Simulation summary

According to ωB97M-V/SMD//B3LYP-D4, the first intermediate in the aqueous oxidation of the Ga-As bond of Ga(OH)2(H2O)-AsH2 (a cluster model of GaAs) by H2O2 with H3O⁺ (3 further explicit waters, etchant at 1 mol/L, its parts already together, multistep oxidation; at this point: with the bond whole and no new group other than water on the metal after the oxidant has split) has a Ga-As Wiberg bond order (bond to the leaving group) of 0.77, a q_IAO(central Ga) of 1.18 e and a charge of the departing As atom in the intrinsic atomic orbital basis of 0.90 e.
At the optB88-vdW//rev-vdW-DF2 level, adsorbed Rh(CH2CHCCH2) on Rh(211) (remark: the same calculation in rev-vdW-DF2 missed its lab check) shows an E_f [reference phases: Rh(s), CH4(g), H2(g)] of 3.09 eV.
According to RPBE ΔSCF on r2SCAN+rVV10 geometries, a Cl atom (bonded to Si of the surface) of reacted PCl3 (split into Cl2P (on Ni and Si) and Cl (on Si)) on clean NiSi(010) surface (indexed in Pnma with b as the shortest axis) (areal coverage of 0.89 per square nanometer) (remark: not checked against measurements; the thin slab distorts; the surface is metastable, as it has a lower form; other products may be lower) has a ΔBE(Cl 2p3/2) vs. Cl bonded to P in PCl3(g) (adsorbate-free surface work function Φ added) of -3.11 eV.
According to scalar-relativistic PBE0, an isolated pair of neutral K and Au atoms (lowest electronic state found, classical scattering by the repulsive part of the potential, by centre-of-mass energy) (remark: not checked against measurements) has a momentum-transfer cross section at 100 eV of 4.41 Å², a momentum-transfer cross section at 300 eV of 2.75 Å², a momentum-transfer cross section at 1000 eV of 1.52 Å² and a momentum-transfer cross section at 3000 eV of 0.793 Å².
According to HSE06, the nitrogen-on-oxygen substitutional defect in amorphous indium-gallium-zinc oxide (In:Ga:Zn molar ratio of 5:1:6) (O site with In–O bonds of 2.03 and 2.09 Å and Zn–O bonds of 2.05 and 2.44 Å before substitution) (remark: a learned potential made the glass; not checked against measurements, and a related check on crystals missed; the RPA puts such levels lower in energy; one site in one model) has a (+1/-1) thermodynamic transition level below the conduction band edge of 0.31 eV.
At the rev-vdW-DF2 level, Ni(cyclo[CCHCHCHCH])(CH2CHCH2) adsorbed on Al/Ni-terminated NiAl(110) precovered with 12.8 Al per nm² (0.94 nm² cell) (remark: this method missed its lab check on clean surfaces; the surface itself rearranges; an adsorbed state may be short-lived) shows an E_f [reference phases: Ni(s), CH4(g), H2(g)] of 7.95 eV and a weakening of adsorption relative to the clean surface (positive if weaker) of -0.74 eV.
At the ωB97M-V/SMD//B3LYP-D4 level, the reaction HF + SiF2(OH)(NHSiH3) → SiH3(NH2) + SiF3(OH) in aqueous solution (non-ionized species at 1 mol·L⁻¹ in pure water, solvent not modeled explicitly) (remark: checked against only a few measurements; the continuum hydrates HF too weakly) shows a reaction Gibbs energy ΔrG at 25 °C of -52.2 kJ mol⁻¹ and a reaction energy (electronic, no ZPE or thermal corrections) of -46.9 kJ mol⁻¹.
According to HSE06, F-site N in rutile magnesium fluoride (remark: the host's gap may be too narrow) has a (0/-1) thermodynamic transition level above the valence band edge of 6.20 eV, a (0/-1) thermodynamic transition level below the conduction band edge of 3.26 eV, a (-1/-2) thermodynamic transition level above the valence band edge of 8.30 eV and a (-1/-2) thermodynamic transition level below the conduction band edge of 1.17 eV.
According to HSE06-D3(BJ)//r2SCAN+rVV10, the reaction RuCp2 → Ru(C5H5)* + C5H5* (RuCp2 = bis(cyclopentadienyl)ruthenium) on amorphous HfO2 with 6.7 OH per 100 Å² of surface (A = 1.19 nm² per cell) (remark: r2SCAN+rVV10 missed its lab check on barriers; a higher saddle may lie on the way; a lower path may exist; crowded by its periodic images; one patch of a glass that a learned potential made; the saddle covers only part of the step; the saddle may be that of another motion) has an Ea from the adsorbed state of 2.80 eV and an apparent activation energy relative to the separated reactants of 1.55 eV.
According to r2SCAN, substitutional Al_N in the a-Al2O3-based stack between TiN(001) electrodes, O excess 5.2 nm⁻² (interface 1, 2.1 Å from the electrode's outermost plane, site with 5 Ti neighbours, 8.6×10¹³ per cm²) (remark: one site in one model; the defect moves or rebonds away from this site; includes another atom's leaving its site) has a shortest interatomic distance from the Al atom to a bonded neighbor, O of 1.89 Å and an atoms-in-molecules (AIM) net charge on the aluminum atom of 2.59 e.
According to transition-state theory on RPBE with PBEsol's prefactor, a single Ru adatom at a B step (with a triangular microfacet), with Ag in every third site of its edge, of Ru(0001) (remark: the same calculation in r2SCAN+rVV10 missed its lab check on barriers; the adatom is metastable, as it's lower once it enters or rearranges the surface; functionals disagree on its spin; the added element's arrangement is assumed) has a step-edge diffusion hop rate per path along the lower side of the step at 25 °C of 0.0016 s⁻¹, a step-edge diffusion hop rate per path along the lower side of the step at 100 °C of 1.7 s⁻¹, a step-edge diffusion hop rate per path along the lower side of the step at 250 °C of 4800 s⁻¹ and a step-edge diffusion hop rate per path along the lower side of the step at 400 °C of 390000 s⁻¹.
According to HSE06 on r2SCAN+rVV10 geometries, polar orthorhombic (Pca21) ZrO2 ((111) film at -2% biaxial strain) (remark: not checked against measurements) has a calculated VBM–CBM gap of 5.6 eV.
According to r2SCAN, an In atom (bonded to 5 O; to 6 O without the defect; 2.35 Å from the defect) at an O vacancy (charge +2; the missing O was bonded to 3 In; nearest metals In at 2.2 Å, In at 2.3 Å, In at 2.4 Å, Zn at 2.8 Å and Ga at 3.4 Å) in amorphous InGaZnO4 quenched at 3 K/ps (remark: not checked against measurements; a learned potential made the glass; includes a lasting rearrangement of the glass; without the cell's charged background, about 0.2 eV higher per unit of positive charge; with the core hole its sign may differ) has an initial-state In 1s core-level shift (CLS) from the mean In binding energy in the defect-free film of 0.28 eV and a ΔEB(In 1s, initial state) with respect to the same site in the defect-free cell of 0.68 eV.
According to ωB97M-V/SMD//B3LYP-D4, the reaction of H2O2 with Si(OH)F-Si in aqueous solution (Si-Si bond oxidation, (100)-like edge of a Si10 cage cluster capped with H) (microsolvated by 3 additional H2O, c(etchant) = 1 mol/L, oxidation in multiple steps) (remark: this method missed its lab check) has a gas-phase electronic contribution to the activation free energy at 25 °C of -24.0 kJ mol⁻¹, an implicit solvation contribution to the free energy barrier at 25 °C of 28.5 kJ mol⁻¹, a zero-point correction to the Gibbs free energy barrier at 25 °C of 4.6 kJ mol⁻¹, a thermal enthalpy component of the free energy barrier at 25 °C of -3.8 kJ mol⁻¹ and a −TΔS‡ at 25 °C of 63.9 kJ mol⁻¹.
At the LDA level, the perovskite phase of YScO3 (Pnma symmetry, zero-stress reference cell, pseudo-cubic basis c ≥ b ≥ a, single domain, fixed-cell response at 0 K) shows a static relative permittivity along the a axis of 22.6, a total (electronic + ionic) dielectric constant along b of 22.6 and a c-axis static κ of 30.8.
According to ωB97X-D3(BJ), the gas-phase oxidative addition WCp2 + CH3OH → WH(CH3O)Cp2 has an entropy of activation at 298 K and 1 bar (singlet pathway, from separated reactants) of -190.8 J/(mol K) and a zero-point energy of the singlet transition state relative to the separated reactants of -0.5 kJ mol⁻¹.
At the dielectric-dependent r2SCAN hybrid on r2SCAN geometries level, Be on In's site at the P core of the 90° Shockley partial in indium(III) phosphide (F-43m) (Burgers vector 1/6⟨112⟩, line along ⟨110⟩, glide plane (111), core structure: glide set, with the double-period reconstruction, one defect per 16.7 Å of line) (remark: the same calculation in r2SCAN missed its lab check in Si; includes the potential of a charged line, which depends on the cell) shows a binding energy to the dislocation in charge state -1 (positive = attractive) of 0.52 eV.
At the PBE0-D3(BJ) level, gaseous TeCl(NHtBu) shows a Te-Cl bond length (central atom to ligand) of 2.381 Å, a Te-N bond length (central atom to ligand) of 1.961 Å, a partial charge on the central Te from IAO population analysis of 0.59 e and a q_Bader(Te), central atom of 0.90 e.
At the r2SCAN level, Ca5Au3 (I4/mcm) (after r2SCAN structural relaxation) shows a ballistic-limit conductance per cross-sectional area, current crossing the (001) plane of 0.292 ×10¹⁵ S/m², a ballistic-limit conductance per cross-sectional area, current crossing the (100) plane of 0.315 ×10¹⁵ S/m², a ballistic-limit conductance per cross-sectional area, current crossing the (110) plane of 0.320 ×10¹⁵ S/m², a ballistic-limit conductance per cross-sectional area, current crossing the (101) plane of 0.316 ×10¹⁵ S/m² and a ballistic-limit conductance per cross-sectional area, current crossing the (111) plane of 0.322 ×10¹⁵ S/m².
At the r2SCAN level, an O vacancy (charge +1; the missing O was bonded to 3 Ga; nearest metals Ga at 1.6 Å, Ga at 1.8 Å, Ga at 1.9 Å, Ga at 3.3 Å and Zn at 3.5 Å) in Ga-Zn-O in the amorphous phase (Ga:Zn at. ratio 2:1) (remark: not checked against measurements; a learned potential made the glass; it may ionize in a larger cell; this form is never the stable one in HSE06) shows a standard deviation σ of the entire In, Ga and H hyperfine pattern in ESR of 59.7 mT, an rms EPR linewidth ΔB_rms (whole pattern, In, Ga and H hyperfine structure, top-contributing nucleus left out) of 23.8 mT and a participation ratio P of the spin distribution (~170-atom cell, whole cell = 1) of 0.062.
At the r2SCAN+rVV10 level, calcium and silicon co-doped zinc blende GaN, 16.7 at.% Ca and 16.7 at.% Si on the cation sublattice (unstressed, disorder represented by a single Ga32Ca8Si8N48 quasirandom cell) shows a Bader charge of Ga (average) of 1.63 e, a Bader charge of Si (average) of 3.12 e, a Bader charge of Ca (average) of 1.44 e and a Bader charge of N (average) of -1.84 e.
At the CCSD(T)//ωB97X-D3(BJ) level, the gas-phase dissociation dmap → (CH3)2NCH2CHO + CH3 (parent molecule: 1-dimethylamino-2-propoxyl radical) (remark: not checked against measurements) shows a 0 K bond dissociation energy of 0.35 eV.
According to r2SCAN+rVV10, the reaction Si-H + HF → Si-F + H2 of one molecule with one Si-H bond in Si52N56H16 supercell representing Si-rich amorphous SiN:H with 13 at% H (at one 1.47 Å Si–H bond selected for a low transition-state energy, attacked Si coordinated by 1 H and 3 N, leaving H by 1 Si) (remark: this method missed its lab check on reaction energies; the glass is a bond-switching model) has a reaction energy (relative to the gas-phase molecule and pristine glass, by-product in the gas phase, negative if exothermic) of -1.45 eV.
At the r2SCAN+rVV10 level, tetragonal (P42/nmc) ZrO2 with La on 12.5% of the cation sites and compensating vacancies on 3.12% of the O sites, with the dopants clustered on neighbouring sites (no external stress, supercell composition Zr28La4O62) (remark: the tetragonal cell is distorted, and is tetragonal only on average; the atoms moved further after the cell was relaxed, which leaves some stress) shows a density of 6.111 g/cm3 and an effective polar-mode frequency of 252 cm⁻¹.